Simulation summary

According to r2SCAN meta-GGA, TaNbVN3 [Pm] (-2.4% biaxial strain in the (100) plane) has a volume of 9.8 Å³/atom.
At the GFN1-xTB (tight binding) level, GaAl2As3 [P3m1] shows a volume of 22.4 Å³/atom.
At the DFT-LDA level, wurtzite ZnSe (+1.6% [0001] uniaxial strain, lateral dimensions fixed) shows an energy relative to the unstrained cell of 2.268 meV/atom and a uniaxial stress, positive in tension of 2.012 GPa.
According to r2SCAN meta-GGA, CoBiS3 [P4mm] (+2% uniaxial strain parallel to [001]) has a density of states within about 0.2 eV of the Fermi level of 0.732 states/eV per atom.